Calculated properties

When AlIn3Se4 in Cm is calculated with DFT-LDA (remark: doubtful: it includes the strain energy of another functional's geometry), the formation energy referenced to the R3m phases of InSe and AlSe is 1.31 meV per atom. We ran B1WC on ordered Al₀.₅In₀.₅Se in Cm (remark: doubtful: it includes the strain energy of another functional's geometry) and found that its formation energy referenced to the R3m phases of InSe and AlSe is -16.66 meV per atom.